Within DFT-LDA, Br2 Cl2 Ge1 In2 in Immm is found to have a cell volume per atom of 26.8 Å³/atom.